Calculated properties

yttrium palladium germanide YPdGe (Imm2), r²SCAN meta-GGA geometry, axes labelled b, c, a from longest to shortest | HSE06 + Boltzmann transport with a constant mean free path (remark: the same calculation in r2SCAN missed its lab check; so anisotropic that a polycrystal's value can lie far from the mean) | low-field Hall coefficient R0 for H ∥ a at T = 295 K: -0.191 ×10⁻¹⁰ m³/C | ordinary Hall coefficient for B ∥ b and ωcτ ≪ 1 at 295 K (RH < 0 for electrons): 6.98 ×10⁻¹⁰ m³/C | ordinary Hall resistivity per unit field ρH/B at 295 K for weak B along c (negative for electron-like conduction): 5.56 ×10⁻¹⁰ m³/C | direction-averaged ordinary low-field Hall coefficient RH at 295 K (negative for electrons): 4.12 ×10⁻¹⁰ m³/C
CsCl-type MgRh (Pm-3m) | GGA-PBEsol (remark: not checked against measurements) | AFS (sum of spin-up and spin-down): 40.2 Å⁻² | Fermi velocity averaged over the Fermi surface: 7.62 ×10⁵ m/s | density of states at the Fermi level: 0.540 states/(eV atom)
amorphous InGaZnO4 with 6.9 OH groups/nm², surface O atom (bonded to Ga, and to Ta of the adsorbate; 1.0 Å below the adsorbate-free surface's top heavy atom) beside reacted TaCl5 (split into Cl4Ta (on In and O) and Cl (on Ga)), 0.86 nm⁻² coverage | r2SCAN ΔSCF on r2SCAN+rVV10 geometries (remark: its lab check passed, but had no case like this; one small patch, and a learned potential made the glass; the surface is metastable, as it has a lower form; other products may be lower) | BE(O 1s) relative to E_vac of the surface prior to adsorption (single-line experimental calibration): 535.36 eV | O 1s BE shift from the substrate signal: 0.81 eV | initial-state component of the O 1s binding energy shift with respect to the substrate line: 0.70 eV | final-state (screening) contribution to the O 1s binding energy shift from the substrate line: 0.11 eV
a Si dangling bond (backed by three C) near the interface of Al2O3 on 4H-SiC(0001), 0.8 Å into the 4H-SiC from interface 1, the Si face, (0001), of 4H-SiC against Al2O3, total charge 0, reaction: Si• + H2O → Si-OH + H | HISS (remark: one path at one site in one model; an end point may not be fully relaxed; the path dips below its end; not checked against measurements) | formation energy of the final state from the neutral dangling bond and gas-phase H2O: -0.47 eV